DFT results

We ran SevenNet-0 (machine-learned potential) on CdHgZn2Se4 (space group R3m) and found that its bulk modulus K is 48 GPa.
We ran PET-OMat-S (machine-learned potential) on C2MoTa2W (space group No. 6) and found that its bulk modulus K is 260 GPa.